First-principles data

With DFT-r2SCAN, we obtain for Y2MgHfS6 [P21/c] a net moment of 0.0 μB per atom.
Calculations on WO2Cl2 [Fmm2] with DFT-r2SCAN yield a net moment of 0.0 μB per atom.
With DFT-r2SCAN, we obtain for TiVMoB7 [P2/m] a net moment of 0.0 μB per atom.
With DFT-PBEsol, we obtain for Sc2CuHg [Fm-3m] a net moment of 0.0 μB per atom.
Calculations on KWF6 [Imm2] with r2SCAN+U (remark: the magnetic order is undecided) yield a net moment of 0.1 μB per atom.
Calculations on PI5Cl3 [P-1] with r2SCAN+D4 yield a net moment of 0.0 μB per atom.
With PBE0, we obtain for SrCaHf2O6 [Imm2] a net moment of 0.0 μB per atom.
Calculations on Sr3EuO4 [Cmmm] with DFT-r2SCAN yield a net moment of 0.9 μB per atom.
With DFT-r2SCAN, we obtain for SrSiTeO6 [P6322] a net moment of 0.0 μB per atom.
With DFT-r2SCAN, we obtain for Cs2ThI3Cl3 [P31m] a net moment of 0.0 μB per atom.
With DFT-r2SCAN, we obtain for MnZrF6 [R-3] a net moment of 0.0 μB per atom.
Calculations on GdZnBr4Cl [P4/n] with DFT-r2SCAN yield a net moment of 0.0 μB per atom.